CuCNO (space group P6<sub>3</sub>mc) was studied in r2SCAN+D3(BJ), where its formation enthalpy equals -0.16 eV per atom. Within r2SCAN+SOC, MgCaGe2P4 (space group I-4) is found to have a formation enthalpy of -0.46 eV per atom.